Calculated properties

According to r2SCAN+rVV10, CaAl2Te4 in P4/nbm, #125 has a magnetic moment of 0.00 μB/atom.
At the r2SCAN+U level, LiCo2O4 in C2/c, #15 shows an average volume per atom of 9.0 Å^3/atom.
At the r2SCAN+rVV10 level, ZrSnSiO6 in Imma, #74 shows a magnetic moment of 0.00 μB/atom.
At the r²SCAN level, In5Ge3 in P-3m1, #164 shows an enthalpy of formation of 0.01 eV atom⁻¹.